Simulation summary

## ScCoNiGe₂ (I4̄m2), (100) face, 5.7 Å thin film
r2SCAN results
remark: doubtful
vacuum work function: 4.13 eV

## Ba3Sr (Cmcm)
HSE06 results
remark: doubtful: it includes the strain energy of another functional's geometry
ΔEf: 0.01 eV per atom

## ordered In₂S₁.₅Se₁.₅ (C2), As_Se defect (site 2 of 2), 1 out of 9
r2SCAN results
substitutional energy: 1.95 eV

## PbSnSSe (P2/m), neutral Se-on-Sn antisite (next to 4 S and 2 Se), 32-atom cell, from the pure elements
r2SCAN results
remark: doubtful
formation enthalpy: 2.16 eV

## Sn₂PtS₆ (C2/m), Br_S defect (next to 1 Pt and 2 Sn), 1 out of 18
r2SCAN+D3(BJ) results
a: 13.28 Å
length of lattice vector b: 3.633 Å
c: 8.480 Å
average distance from the dopant site to its 3 nearest neighbors: 2.800 Å
lattice volume change on a per-atom basis: 2.086 %

## Y₂AuZn₇ (C222), Al_Zn defect (site 2 of 5), 1 out of 21
r2SCAN results
lattice volume change on a per-atom basis: 0.034 %

## Cs₂HOCl, (010)-oriented film, thickness: approx. 9 Å, indexing: ordered cell, substitution: K for outermost Cs
r2SCAN results
valence band maximum below the vacuum level: 5.02 eV

## SrPSe₃ (P2₁/c), Te_Se defect (site 2 of 3), 1 out of 24
HSE06 results
substitutional energy: 0.61 eV

## FeCo₃Ni₃ (R3m), (112̄0) face, 3.7 Å thin film
r2SCAN results
vacuum work function: 4.18 eV

## Ba₂Bi₂O₂Te₃ (C2/m)
r2SCAN results
a: 14.70 Å
length of lattice vector b: 4.406 Å
c: 10.09 Å

## famatinite Cu3SbS4 (I-42m), Te substituting for Sb, 1 in 4
r2SCAN results
a: 5.386 Å
c: 10.75 Å
average distance from the dopant site to its 4 nearest neighbors: 2.556 Å
lattice volume change on a per-atom basis: 0.676 %

## NbV₂C₂ (R3̄m), (112̄0) face, 6.0 Å thin film
PBEsol results
vacuum work function: 3.72 eV

## Zr4C2AsSe (P-6m2)
BEEF-vdW results
D(E) averaged from about 0.4 eV below to about 0.4 eV above EF: 0.404 states/eV per atom

## ScPt₂Zn (P4/mmm), (110) face, 4.7 Å thin film
PBEsol results
D(E) averaged from about 0.2 eV below to about 0.2 eV above EF: 0.419 states/eV per atom

## Pb₃SSeTe (P3m1), Bi_Se defect (site 2 of 2), 1 out of 6
v2-sregTM results
remark: doubtful
cell spin magnetic moment: 0.404 Bohr magnetons
maximum local spin moment: 0.056 Bohr magnetons

## CoPdSi (P4/nmm), Ga substituting for Si, 1 in 8
HSE06 results
D(E) averaged from about 0.4 eV below to about 0.4 eV above EF: 0.154 states/eV per atom
maximum local spin moment: 1.577 Bohr magnetons

## MnCoSe₂ (P4̄m2), 2D sheet, 4-layer stack
rVV10 results
remark: doubtful
D(E) averaged from about 0.2 eV below to about 0.2 eV above EF: 0.941 states/eV per atom
degree of spin polarisation around EF: -7.50 %
maximum local spin moment: 2.548 Bohr magnetons

## LiInSe₂ (I4₁/amd), Te_Se defect, 1 out of 16
r2SCANh results
calculated widest gap in the density of states around EF: 1.008 eV
calculated E_gap (HOMO-LUMO): 1.008 eV
experiment: undoped LiInSe2 (Pna21): band gap = 2.83 eV (298 K)

## AgCuAl (P2₁/m), (010) face, 11.0 Å thin film
PBEsol results
remark: doubtful
vacuum work function: 4.72 eV

## L12 Pt₃In, As_In defect, doped with 12.5% arsenic
r2SCAN results
D(E) averaged from about 0.4 eV below to about 0.4 eV above EF: 0.614 states/eV per atom

## PtNi6AgAl8 (Cmmm), neutral Ni-on-Al antisite (8-fold site), 32-atom cell, from the pure elements
GAM results
remark: doubtful: it includes the strain energy of another functional's geometry
formation enthalpy: 1.02 eV

## AuSnSb (P3m1), neutral Au vacancy, 27-atom cell
TM results
D(E) averaged from about 0.4 eV below to about 0.4 eV above EF: 0.533 states/eV per atom

## Mg₂TiO₄ (P4₁22)
PBEsol+U results
calculated widest gap in the density of states around EF: 3.963 eV
calculated E_gap (HOMO-LUMO): 3.963 eV

## BaAg₂SnS₂Se₂ (C2), I_Se defect, 1 out of 8
r2SCAN+SOC results
remark: doubtful: it includes the strain energy of another functional's geometry
substitutional energy: 1.08 eV